First-principles data

We ran r2SCAN+rVV10 on ZnRbSbCl6 (No. 149) and found that its mean atomic volume is 30.3 Å³/atom.